1. RbCr(C<sub>2</sub>O<sub>4</sub>)<sub>2</sub>·2H<sub>2</sub>O (space group C2/m): r2SCAN+U (remark: without LO-TO splitting) highest zone-center phonon frequency 3206 cm⁻¹